[r2SCAN+rVV10] Ga4SnSb2Te in I-42m, interstitial Ga: change in cell volume induced by one extra gallium atom = 32.9 Å3, change in total magnetic moment of the cell on adding one Ga atom = 0.00 μB
[r2SCAN+U] Na2SrMnV2O8 in P21/c, interstitial Ga: change in cell volume induced by one extra gallium atom = 14.1 Å3, change in total magnetic moment of the cell on adding one Ga atom = 1 μB